First-principles data

According to r²SCAN+rVV10, the reaction Al-N-H* + TaCl5 → Al-N-TaCl4* + HCl (next cycle's ligand exchange; following N-H* + AlMe3 → N-AlMe2* + CH4 and then N-AlMe2* + NH3 → N-AlMe(NH2)* + CH4 and then N-AlMe(NH2)* + NH3 → N-Al(NH2)2* + CH4; the grafted Al is bonded to one N and two NH2 of the surface) on NH2/NH-terminated β-Si3N4(0001) (6.0 and 6.0 nm⁻², respectively) (1.50 nm² supercell) has a vacuum-aligned highest occupied eigenvalue of the initial slab of -4.44 eV, a slab ε_LUMO referenced to the vacuum level (before reaction) of -0.80 eV, a position of the slab's highest filled level on the vacuum scale following the reaction and release of any volatile product of -5.74 eV and a slab LUMO energy relative to vacuum after the reaction step (any gaseous product removed) of -3.68 eV.
At the r²SCAN level, an added Zr atom in a-InGaZnO4 (total charge +4, sample mean over the set of cells) (remark: a learned potential made the glass) shows an atoms-in-molecules charge of Zr at the migration TS of 2.65 e, a total spin moment at the transition state (TS) of the hop of 0.0 μB, a distance between Zr and the closest neighboring atom in the activated state of migration of 1.97 angstrom and a glass strain energy at the top of the migration barrier of 10.57 eV.
According to HSE06 on r²SCAN geometries, a Zn atom (bonded to 4 O; 3.53 Å from the defect) at an O vacancy holding one H (charge +1; as H on metal; the missing O was bonded to 3 In and 1 Zn; nearest metals In at 2.2 Å, In at 2.3 Å, Zn at 2.7 Å, In at 2.7 Å and Zn at 3.6 Å) in a-In–Ga–Zn–O with cation ratio In:Ga:Zn = 10:1:1 (remark: such values missed their lab check; a learned potential made the glass) has an electric quadrupole interaction constant C_Q(⁶⁷Zn) of 20.7 MHz.
According to ωB97M-V/SMD//B3LYP-D4, the aqueous cleavage of the Ti-N bond of TiF3-NHTi(OH)3 (a cluster model of the oxidised surface of a nitride of Ti) by H3PO4 (3 further explicit waters, etchant at 1 mol/L, a path on which the metal first binds the new group) (remark: this method missed its lab check; the change with temperature is unreliable; rough, as its top isn't a saddle; the metal has fewer neighbors than in many solids, so may react far more easily than its film; the metal may hold too few waters; ωB97M-V's barriers on metals are below measured ones; forms with a further bridge, which can be much lower, were left out) has a ΔG‡(80 °C, largest rise from reactants or any earlier minimum) of 33.9 kJ mol⁻¹, a log10 of the pseudo-first-order Eyring rate constant per bond in s⁻¹ at 80 °C and 1 mol/L etchant of 7.8, a ΔG‡(160 °C, largest rise from reactants or any earlier minimum) of 31.8 kJ mol⁻¹ and a log10 of the pseudo-first-order Eyring rate constant per bond in s⁻¹ at 160 °C and 1 mol/L etchant of 9.1.
At the r²SCAN level, a Zn atom (bonded to 4 O; 3.63 Å from the defect) at an O vacancy holding one H (charge +1; as H on metal; the missing O was bonded to 1 In and 3 Zn; nearest metals Zn at 1.8 Å, Zn at 1.8 Å, Zn at 2.0 Å, In at 2.4 Å and Ga at 3.6 Å) in a-In–Ga–Zn–O with cation ratio In:Ga:Zn = 1:1:4 (remark: such values missed their lab check; a learned potential made the glass) shows an electric quadrupole interaction constant C_Q(⁶⁷Zn) of 16.5 MHz and a η (EFG) of 0.89.
At the PBEsol on HSE06 geometries level, Si on Hf's site next to Si on Hf's site in HfSiO4 (I41/amd) (charge +1, spin 1/2, about C1 symmetry, nucleus: Hf with 8 O at 2.07 to 2.30 Å, 4.23 Å from the atom with the most spin) shows a site spin magnetisation (Voronoi-cell integration) of 0.000 electrons.
According to PBEsol ΔSCF on r²SCAN+rVV10 geometries, a C atom (in C8H19HfN2O2; bonded to 2 O and C) of the adsorbed product of the step O-Hf(NEtMe)3* + AcOH → O-Hf(NEtMe)2(OAc)* + HNEtMe (earlier: Hf(NEtMe)4 binds at O-H and loses NEtMe as HNEtMe) on (101) surface of α-cristobalite SiO2 with a single-silanol density of 4.9 nm⁻² (coverage 0.61 × 10¹⁴ cm⁻²) (remark: its lab check passed, but had no case like this; the product may have lower forms; less sure, as electrons probably drifted into a level that the hole pulls down) has a C 1s BE (vs. E_vac of the adsorbate-free surface, one-point calibration to experiment) of 293.78 eV.
At the r²SCAN + Kubo-Greenwood on PBEsol geometries level, randomly distributed Hf_W substitutional defects in tungsten (Im-3m) (3.0 defects per 100 lattice sites, static lattice, directionally averaged) (remark: the extrapolation to zero broadening is over 20% unsure; spin-orbit coupling, which is left out, would probably raise it) shows a residual (zero-temperature) resistivity of 4.2 μΩ·cm and a ratio of residual resistivity ρ0 to defect content of 1.4 μΩ cm per % of sites.
According to rev-vdW-DF2//r²SCAN+rVV10, the etch step *SnF2 + *O + HF(g) + HF(g) → *SnF2-F + *O-H + HF(g) (HF splitting its H-F bond over SnF2 and O, with a second HF as the proton's relay) on fluorinated rutile SnO2(110), with 4.7 terminal F and 4.7 bridging F per nm² (at a site with one Sn that starts bonded to O at 2.02, O at 2.02, O at 2.03, O at 2.03, F at 2.08 and F at 2.08 Å, 1.29 nm² cell) (remark: not checked against measurements; sensitive to the slab's thickness) has a barrier height ΔE‡ above the adsorbed pre-reaction complex of 1.15 eV, a transition state energy ETS referenced to the free reactants of 0.46 eV, a backward activation energy Ea,b (adsorbed products as reference) of 0.01 eV and an overall reaction barrier, taken as the greatest climb from any state to a later one on the energy profile including desorption of 1.76 eV.
At the r²SCAN ΔSCF on HSE06+D3(BJ) geometries level, a Hf atom (bonded to 6 O at 2.06 to 2.36 Å; 2.1 Å from the defect's centre; 5.4 Å into the amorphous HfO2 from the interface) at an O vacancy (charge 0; 6.2 Å into the amorphous HfO2 from the interface) in a stack of a-HfO2-coated WS2 monolayer (remark: atoms' shifts narrowly missed their lab check; one small model of the interface; the frozen core made Hf's shifts 21% too large in test molecules) shows a core-level shift (CLS) of Hf 4f from its mean binding energy inside the pristine (defect-free) amorphous HfO2 of -0.50 eV.
According to HISS, S on C's site next to a vacancy of Si in 4H-SiC (P63mc) (on the hexagonal site of C and the quasi-cubic site of Si, net spin 2 μB at charge 0 and 1 μB at charge -1) (remark: the spin is unsure; from an extrapolated curve; such barriers missed their lab check, and real ones can be far lower) has an electron capture barrier Eb (classical, CCD, initial charge state q = 0) of 0.58 eV and a classical hole trapping barrier from configuration-coordinate potential energy curves, defect charge -1 before capture of 1.98 eV.
According to ωB97M-V/SMD//B3LYP-D4 with no outer waters, the aqueous conversion of [Hg(C3H4N2)2(H2O)2]²⁺ (roughly seesaw, singlet, ligand bound by 2 ring N, protonated at ring N ×2) to [Hg(C3H4N2)2]²⁺ (linear, singlet, ligand bound by 2 ring N, protonated at ring N ×2) (balanced by liquid water; ligand, in any protonation state: imidazole) (remark: not checked against measurements) has a standard free energy change ΔG° at 25 °C of -3.1 kJ mol⁻¹.
According to r²SCAN-D4/SMD//B3LYP-D4, AlCl2(H2O)–SbH2 + H3O⁺(aq) (Al–Sb acid hydrolysis, AlSb cluster model) (reactants plus 3 explicit H2O, etchant conc. 1 M, hydrolysis route) (remark: this method missed its lab check; the change with temperature is unreliable; the metal has fewer neighbors than in many solids, so may react far more easily than its film; the metal may hold too few waters; ωB97M-V's barriers on metals are below measured ones) has a log10 of the pseudo-first-order Eyring rate constant per bond in s⁻¹ at 80 °C and 1 mol/L etchant of 6.0 and a log10 of the pseudo-first-order Eyring rate constant per bond in s⁻¹ at 160 °C and 1 mol/L etchant of 5.5.
According to ωB97X-D3(BJ), the product complex of the gas-phase protolysis MnCp2 + HI → MnCpI + CpH (sextet) has a H-C internuclear distance for the bond formed in going from reactants to products of 1.10 angstrom and a Mayer bond order of the H–C bond formed in the reaction of 0.91.
At the HSE06 level, the (Hf_Al–Hf_Al) defect complex in theta-alumina (most favourable atomic arrangement for each defect charge) (remark: the pair may not be bound; the supercell may bias an open shell's anisotropy; its two charges lie on unlike sites or axes; not checked against measurements) shows an ε(+2/+1) − E_VBM at ΔV/V = -1.5% (hydrostatic) of 4.749 eV, an ε(+2/+1) − E_VBM at ΔV/V = +1.5% (hydrostatic) of 4.730 eV, a defect level E(+2/+1) − Ev, (001) biaxial strain of -2% of 4.601 eV, a defect level E(+2/+1) − Ev, (001) biaxial strain of +2% of 4.864 eV, a thermodynamic transition level ε(+2/+1) relative to the valence band maximum, uniaxial stress along [100] giving -1% strain of 4.743 eV and a thermodynamic transition level ε(+2/+1) relative to the valence band maximum, uniaxial stress along [100] giving +1% strain of 4.735 eV.
At the r²SCAN+rVV10 level, the N2H4 adsorption complex on clean Ni(111) (not dissociated, surface concentration 1.20E14 cm-2) shows a minimum N-Ni distance between adsorbate N and surface Ni of 2.03 angstrom, a largest N-N bond length change upon adsorption of 0.029 angstrom and a largest adsorption-induced change in N-H bond length of 0.009 angstrom.
According to r²SCAN+rVV10, the reaction Si-N + CH3OH → Si-OCH3 + H-N of one molecule with one Si-N bond in non-crystalline Si2N2O (representative scissile bond of 1.72 Å, attacked Si center 4-fold coordinated by N, departing N 3-fold by Si, angled 118° and 128° from that bond) (remark: a learned potential made the glass) has a zero-point contribution to the precursor-state energy (referenced to the gas-phase molecule and pristine glass) of 0.21 eV.
At the HSE06 on r²SCAN geometries level, an In atom (bonded to 5 O at 2.03 to 2.64 Å) in indium zinc oxide (amorphous, 2 In per 1 Zn) (defect-free, melt-quenched sample 6) (remark: such values missed their lab check, which had only other elements; a learned potential made the glass) shows a ¹¹⁵In NMR quadrupolar coupling parameter C_Q of -146 MHz.
At the LAK on r²SCAN geometries level, an O atom (of a hydroxyl; neighbours Ga at 1.84 Å (which has 4 O), Ga at 1.92 Å (5 O); H at 0.993 Å; 0.99 Å from the defect) at interstitial H (charge +1; as a hydroxyl; nearest metals Ga at 2.3 Å, Ga at 2.4 Å, Ga at 2.6 Å, Ga at 3.3 Å and Ga at 3.3 Å) in gallium zinc oxide (amorphous, 2 Ga per 1 Zn) (remark: such values missed their lab check; a learned potential made the glass) shows a ¹⁷O quadrupolar coupling constant C_Q of 7.48 MHz and a η (EFG) of 0.51.
According to HSE06, one H sitting in an O vacancy of amorphous In-Sn oxide having In:Sn = 9:1 (EF at the CBM, chemical potentials referenced to ½O2 and ½H2) (remark: a learned potential made the glass; not checked against measurements; some of its traps are shallow in r2SCAN, and may ionise in a larger cell) has a SD of E_form over sites (charge state +1) of 0.52 eV.
According to ωB97M-V/C-PCM//B3LYP-D4, the aqueous cleavage of the Si-O bond of Si(OH)3-OSO2OH (a cluster model of SiO2 in sulfuric acid) by H3PO4 with H3O⁺ (associative mechanism, 3 additional explicit waters, preformed etchant complex at 1 mol/L) (remark: this method missed its lab check; the change with temperature is unreliable) has a decadic logarithm of the Eyring–Polanyi rate per bond in s⁻¹ at 80 °C with the pre-formed etchant complex at 1 mol dm⁻³ of 4.4 and a decadic logarithm of the Eyring–Polanyi rate per bond in s⁻¹ at 160 °C with the pre-formed etchant complex at 1 mol dm⁻³ of 3.9.
At the r²SCAN+rVV10//rev-vdW-DF2 level, Al(CH3CH(CH2)CH3)2F adsorbed on Al-terminated D023-ZrAl3(110) (remark: the same calculation in rev-vdW-DF2 missed its lab check on binding energies; some starts fell apart, so it may be short-lived) shows an adsorption Gibbs free energy ΔG_ads(T, p) at T = 200 °C and p = 10 Pa, harmonic approximation of -0.51 eV, an adsorption Gibbs free energy ΔG_ads(T, p) at T = 300 °C and p = 10 Pa, harmonic approximation of -0.21 eV and an adsorption Gibbs free energy ΔG_ads(T, p) at T = 400 °C and p = 10 Pa, harmonic approximation of 0.09 eV.
At the rev-vdW-DF2 level, AbC BaC-stacked PtSSe on HfS2, with PtSSe ordered Se-Pt-S from the bottom (site letters run upward, cations lowercase and anions uppercase, layers constrained to equal in-plane lattice constants) (remark: not checked against measurements) shows an Ev vs. top-surface vacuum level of -6.557 eV and an EC − E_vac,top of -6.168 eV.
According to ωB97X-D3(BJ), the gas-phase silylation ZrCl4 + Si2Cl6 → Zr(SiCl3)Cl3 + SiCl4 has an internuclear separation of the reacting Zr–Cl bond in the first reactant of 2.31 angstrom, a Zr–Cl Mayer bond order in the first reactant (reacting bond) of 1.12, a Hirshfeld charge q_Zr in reactant 1 of 0.63 e, a length of the Si-Si bond of the second reactant that undergoes reaction of 2.31 angstrom, a bond order (Mayer) of the second reactant's Si-Si bond involved in the reaction of 0.90 and a Hirshfeld charge of the reacting Si atom in the second reactant of 0.24 e.
According to transition-state theory with Eckart tunneling on PBE0-D3(BJ)//ωB97X-D3(BJ), NbBr5 + Al(N(CH3)2)3 → Nb(N(CH3)2)Br4 + Al(N(CH3)2)2Br (ligand exchange, gas phase) (remark: not checked against measurements; in ωB97M-V at 300 °C it's limited by collisions, so only an upper bound; overstated, as the saddle lies below the reactants) has a log₁₀[k∞(100 °C)/(cm³ molec⁻¹ s⁻¹)] of -9.7, a log₁₀[k∞(200 °C)/(cm³ molec⁻¹ s⁻¹)] of -9.6, a log₁₀[k∞(300 °C)/(cm³ molec⁻¹ s⁻¹)] of -9.6 and a log₁₀[k∞(400 °C)/(cm³ molec⁻¹ s⁻¹)] of -9.8.
At the r²SCAN level, a Pd_Hf center in hafnium carbide (Fm-3m) (remark: not checked against measurements) shows a dissolution energy of Pd with elemental bulk Pd and Hf as reference states of 5.63 eV.
According to GGA-PBEsol, the band of the Hf-Cl stretch of Cl bonded to Hf (the lower in wavenumber of 2 such; one mode per cell) at the reacting site after the step N-H* + HfCl4 → N-HfCl3* + HCl on aminated m-HfO2(001) carrying 3.8 μ2-NH2 and 3.8 μ2-OH per nm² (cell area 1.1 nm²) (remark: such values missed their lab check in r2SCAN+rVV10; the product may have lower forms; less sure, as it couples to atoms that were held) has an ω_harm of 318 cm^-1.
At the r²SCAN level, a Re_Al center in aluminum nitride (overall spin moment 4 μB when the defect charge is 0, 5 μB when it is -1, metastable arrangement when it is 0) (remark: such values missed their lab check) shows a PL band width W(0 K) for hole capture by the -1 state of 0.45 eV.
According to HSE06 ΔSCF on r²SCAN geometries, a Ga atom (with a share of the trapped electrons; neighbours O at 1.86, 1.88 and 1.89 Å; nearest metal Zn at 2.45 Å; 1.65 Å from the defect) at an O vacancy (charge 0; the missing O was bonded to 2 In, 1 Ga and 1 Zn; nearest metals Zn at 1.6 Å, Ga at 1.7 Å, In at 2.4 Å, In at 2.6 Å and In at 3.5 Å) in a-In–Ga–Zn–O with cation ratio In:Ga:Zn = 2:3:1 (remark: not checked against measurements; a learned potential made the glass) has a Ga 2p chemical shift in binding energy, referenced to the average of all Ga sites in the defect-free film of -0.67 eV.
According to r²SCAN+rVV10, a Cl atom (in Cl4Ta; bonded to Ta, and to In of the surface; Cl-Ta 2.55 Å, Cl-surface In 2.51 Å) of reacted TaCl5 (split into Cl4Ta (on In and O) and Cl (on In)) on pristine bixbyite-type In2O3(111) (coverage 0.56 × 10¹⁴ cm⁻²) (remark: other products may be lower) has a vertical position with respect to the top non-H surface atom prior to adsorption of 1.2 angstrom.
At the r²SCAN with HSE06 band edges level, C on Se's site in Zn4SeS3 (P-43m) (an ordered alloy) (remark: the host's gap may be too narrow) shows a (0/2+) charge transition level above the VBM of 0.38 eV, a (0/2+) charge transition level below the CBM of 2.65 eV, a (1-/0) charge transition level above the VBM of 0.83 eV, a (1-/0) charge transition level below the CBM of 2.21 eV, a (2-/1-) charge transition level above the VBM of 1.79 eV and a (2-/1-) charge transition level below the CBM of 1.24 eV.
According to ωB97M-V/SMD//B3LYP-D4, the fourth transition state in the aqueous cleavage of the Si-N bond of SiF2-NH in the ring SiF2NH(SiH2NH) (a cluster model of silicon nitride) by water (helped by H3PO4) (3 further explicit waters, etchant at 1 mol/L, associative path; at this point: H transfer) has a WBI of the Si–N bond to the leaving group of 0.64, an IAO net charge q(Si) of the central atom of 1.84 e and a partial charge on the leaving nitrogen from intrinsic atomic orbital analysis of -1.20 e.